[PBEsol] nickel(II) oxide [R-3m], +5.4% shear deformation between [1-100] and [0001]: maximum site-projected spin moment = 1.258 μB, E_strained − E_unstrained = 8.105 meV/atom, τ = 5.463 GPa; vs observed: unstrained NiO (rhombohedral, R-3m): ordered moment = 2 μB (for Ni, neutron diffraction)
[PBEsol] InGaAl2P4 [Amm2]: formation energy = -0.4 eV per atom
[SevenNet-0+D3(BJ) (machine-learned potential)] LaY2LuO6 [P3m1], +1.5% uniaxial strain along [0001]: V/N = 14 Å3/atom
[r2SCAN] γ-copper iodide [F-43m], ε_biax = -0.75% in the (111) plane: directionally averaged hole effective mass (harmonic mean) = 0.489 mₑ, E_strained − E_unstrained = 0.801 meV/atom, avg. in-plane stress (+ = tension) = -0.589 GPa; vs observed: unstrained CuI (γ, F-43m): hole mass = 1.4 m_e
[revPBE] Zr2Mo3N5 [R-3m], lattice fixed to that of Ti3Zr2N5: density of states within about 0.2 eV of the Fermi energy = 0.465 states/eV per atom
[PBEsol] gallium arsenide, 2D sheet (remark: doubtful): electron work function = 5.2 eV
[LDA] Ti2ZrBa3O9 [Pmm2], +3.6% biaxial (001) strain at constant perpendicular cell length: theoretical electronic band gap = 1.9 eV
[PBEsol] germanium telluride, 2D sheet (remark: without LO-TO splitting): highest optical phonon frequency at Γ = 196 cm^-1
[SevenNet-l3i5 (machine-learned potential)] ZnSc2O4 [R3m]: V/N = 13 Å3/atom
[PET-MAD-S 1.6 (machine-learned potential)] Sn2GeSi [C2/m], +1.5% biaxial strain in the (100) plane: V/N = 28 Å3/atom
[PBEsol] Ge2Si3 [R3m], ε_biax = +2% in the (0001) plane: E_strained − E_unstrained = 10.09 meV/atom, avg. in-plane stress (+ = tension) = 3.747 GPa
[r2SCAN] CdVLu [I4mm], lattice fixed to that of ScVCd: theoretical electronic band gap = 0.0 eV